When Ni6ZnSb (P-6m2, hexagonal) is calculated with r²SCAN, the mean Bader basin volume (Ni) is 11.3 Å³, the mean Bader basin volume (Zn) is 11.1 Å³ and the mean Bader basin volume (Sb) is 15.8 Å³.

We ran r2SCAN+rVV10 on La5PtSe4 (I4/mmm, tetragonal) and found that its theoretical band gap with spin-orbit coupling is 0.00 eV.

We ran r²SCAN on IrZnIn (Pmmm, orthorhombic) and found that its resistivity times mean free path along worst axis is 16.0 ×10⁻¹⁶ Ω m².

We ran r2SCAN+rVV10 on potassium monophosphide (P2_12_12_1, orthorhombic) and found that its distance to the next valence band is 0.00 eV.

When Mg9Ge5 (R-3, rhombohedral) is calculated with r2SCAN shifted to the HSE06 gap, the refractive index at long wavelengths is 5.03, the electronic permittivity is 25.3, the refractive index at 589 nm is 5.52, the birefringence at long wavelengths is 0.522, the birefringence at 589 nm is 0.161 and the onset of direct absorption at 1 per μm is 0.90 eV.

When Sc6Ni18Si11 (Immm, orthorhombic) is calculated with r²SCAN, the states at the Fermi level per eV per atom of its element (Sc 3d) is 0.42, the states at the Fermi level per eV per atom of its element (Ni 3d) is 0.38 and the states at the Fermi level per eV per atom of its element (Si 3p) is 0.24.

We ran r²SCAN on Pa2OF8 (C2/m, monoclinic) and found that its field gradient Vzz (Pa) is -25.1 ×10²¹ V/m², its field gradient's asymmetry (Pa) is 0.02, its field gradient Vzz (O) is 2.96 ×10²¹ V/m², its field gradient's asymmetry (O) is 0.36, its quadrupole coupling size (O) is 1.83 MHz and its highest NQR line (O) is 0.537 MHz.

When RbTl2RuF8 (P2/m, monoclinic) is calculated with r²SCAN, the electrons per atom (filled shells, Ru 4d) is 5.2, the band centre from the valence band top (filled shells, Ru 4d) is -5.52 eV, the electrons per atom (filled shells, F 2p) is 5.5 and the band centre from the valence band top (filled shells, F 2p) is -3.85 eV.

When Rb2WI2Br4 (I4/mmm, tetragonal) is calculated with r2SCAN+U+rVV10, the field gradient Vzz (I) is 40.8 ×10²¹ V/m², the field gradient's asymmetry (I) is 0.00, the quadrupole coupling size (I) is 678 MHz, the highest NQR line (I) is 203 MHz, the field gradient Vzz (Br) is 26.3 ×10²¹ V/m² and the field gradient's asymmetry (Br) is 0.39.

When Y5Zn4In (P4/mmm, tetragonal) is calculated with r²SCAN, the mean Bader basin volume (Y) is 17.8 Å³, the mean Bader basin volume (Zn) is 27.7 Å³ and the mean Bader basin volume (In) is 34.3 Å³.

We ran r²SCAN on La2MnPd3Sn4 (P-4m2, tetragonal) and found that its states at the Fermi level is 0.40 per eV per atom.

When CaCu5-type GdCu5 is calculated with r²SCAN, the plasma frequency is 5.37 eV, the rms Fermi velocity is 5.24 ×10⁵ m/s, the resistivity times mean free path is 9.86 ×10⁻¹⁶ Ω m², the lowest plasma frequency is 4.53 eV, the highest plasma frequency is 6.75 eV and the resistivity times mean free path along best axis is 6.81 ×10⁻¹⁶ Ω m².